According to PET-OMAD-S (machine-learned potential), HfFeGa₅ intermetallic (P4/mmm, No. 123) has a volume of 15.6 Å³ per atom.